First-principles data

r2SCAN meta-GGA gives the Mg-Ag-Zn-Hg compound Mg2AgZnHg2 (space group No. 12) an average volume per atom of 19.9 Å^3/atom.